Computed values

compound & symmetry & case & method & average DOS within approximately ±0.4 eV of the Fermi level [states/eV per atom] & spin polarisation in the vicinity of the Fermi level [%] & net spin magnetic moment per cell [μB] & maximum spin magnetic moment on a single atom [μB] \\
\hline
FeAuZn & P4/nmm & substitutional Ni impurity at the Fe site (Ni$_{\mathrm{Fe}}$), 1 in every 8 substituted & HISS & 0.270 & -21.09 & 20.86 & 3.240 \\